When the (010) surface of Ca2AlNbO6 (P21/c) (10.8 Å film) is calculated with r²SCAN, the surface energy per unit area is 1.54 J m-2.
When the (10-10) surface of ZrCoC (P-62m, #189) (t_film = 20.6 Å) is calculated with HSE12s (remark: doubtful: it includes the strain energy of another functional's geometry), the surface energy per unit area is 2.22 J m-2.
We ran EAM (force field) on the (110) surface of Ti4TaAl5 (P2/m, #10) (t_film = 10.3 Å) and found that its surface energy per unit area is 1.25 J m-2.
We ran SCAN on the (010) surface of SiGe2N4 (P2_1/m, #11) (t_film = 7.6 Å) (remark: doubtful: it includes the strain energy of another functional's geometry) and found that its surface energy per unit area is 2.50 J m-2.
When the (100) surface of Nb5Fe (Cmmm, #65) (t_film = 9.1 Å) is calculated with MS-B86bl (remark: doubtful: it includes the strain energy of another functional's geometry), the surface energy per unit area is 2.25 J m-2.
When the (110) surface of Au3InSb2 (I4/mmm, #139) (t_film = 8.4 Å) is calculated with DFT-LDA (remark: doubtful: it includes the strain energy of another functional's geometry), the surface energy per unit area is 0.70 J m-2.
We ran r²SCAN+rVV10 on the (10-10) surface of Cs2SrMnBr6 (P-3m1, #164) (t_film = 6.7 Å) and found that its surface energy per unit area is 0.15 J m-2.
We ran PET-OMat-S (machine-learned potential) on the (100) surface of InAl4P5 (I-4, #82) (t_film = 17.5 Å) and found that its surface energy per unit area is 1.48 J m-2.